* film of rhombohedral Al2O3 (0001) on hexagonal WN (0001): r2SCAN+rVV10 (remark: this method missed its lab check) total (electronic + ionic) out-of-plane dielectric constant of the film 11.3
* film of hexagonal ZrNi3 (0001) on tetragonal CuAlS2 (103): r2SCAN+rVV10 (remark: this method failed a lab check: work of separation) interfacial work of separation 2.36 J/m²
* crystalline Cr3Mo gate electrode on amorphous ZrO2: r²SCAN (remark: a learned potential made the glass) work function of the metal surface exposed by separating the interface 4.704 eV, rigid work of separation 3.167 J/m²
* PdCu3/BeTe (001): r²SCAN interfacial energy 1.05 J/m²
* amorphous PYO4/InGaAs2: r2SCAN with hybrid band edges (remark: a learned potential made the glass; this method failed its lab check) electron barrier height 4.321 eV, hole barrier height 3.231 eV
* PdCu/Ge (001): r²SCAN interfacial energy -0.36 J/m²
* film of monoclinic Al2O3 (100) on cubic Pt (100): r2SCAN+rVV10 (remark: this method missed its lab check) film electronic permittivity (out-of-plane) 3.02
* RuO2 (110)/ML ZrS2: r2SCAN+rVV10 with HSE06 band edges (remark: this method failed a lab check: a barrier's change between two contacts, against spectra) Schottky barrier to the conduction band 0.541 eV, Schottky barrier to the valence band 1.445 eV
* Y in place of Ni at the interface of NiSi0.5Ge0.5(010) on Si0.5Ge0.5(001), 0.81×10¹⁴ per cm²: r²SCAN (remark: another sort of site lies lower; an idealized interface; this method failed its lab check) impurity segregation energy (interface minus bulk NiSi0.5Ge0.5) -1.81 eV, n-SBH shift relative to the undoped interface -0.06 eV
* crystalline Mo3HfN4 gate electrode on amorphous Al2O3, with 2 O/nm² at the interface: r²SCAN (remark: a learned potential made the glass) work function of the metal surface exposed by separating the interface 4.968 eV, rigid work of separation 3.209 J/m²
* P63/mmc C(0001) on Fm-3m TbN(100): r2SCAN+rVV10 smallest cross-interface atomic separation 3.31 Å, interfacial dipole energy 0.80 eV
* R-3m Pt3Te4(0001) on P21/m HfS3(001): r2SCAN+rVV10 with HSE06 band edges (remark: this method failed a lab check: a barrier's change between two metals on one substrate) Schottky barrier to the conduction band 0.24 eV, Schottky barrier to the valence band 1.70 eV
* hexagonal BaAgP (10-12) deposited on cubic TaRuSb (110): r2SCAN+rVV10 with HSE06 band edges valence band offset of BaAgP with respect to TaRuSb 0.24 eV, conduction band offset of BaAgP with respect to TaRuSb -0.27 eV
* I41md TaAs(101) on Im-3m Mo(110): r2SCAN+rVV10 interfacial work of separation 4.42 J/m², smallest cross-interface atomic separation 2.50 Å, work function difference (TaAs minus Mo) 0.00 eV
* interface of CdSe with Ga0.125In0.875As (substrate: Ga0.125In0.875As(110)): HSE06+SOC (remark: this method failed a lab check: barrier for electrons) conduction band offset of Ga0.125In0.875As with respect to CdSe -0.257 eV
* amorphous Dy0.8Ta0.2O1.7 on GaN: r2SCAN with hybrid band edges (remark: a learned potential made the glass; 4f levels left out) hole barrier height 0.981 eV